Calculated properties

* ClF3 on dried a-SiO2, free OH density 1.4 × 10¹⁴ cm⁻², with strained, exposed Si, coverage 0.69 per nm², reacted: split into OFCl (with O from the surface, unbound) and 2 × F (on Si), 2 Cl-F bonds opened: r2SCAN+rVV10 (remark: this method missed its lab check; one small patch, and a learned potential made the glass; the surface is metastable, as it has a lower form; other products may be lower) reactive adsorption energy from the gas (negative if exothermic) -4.51 eV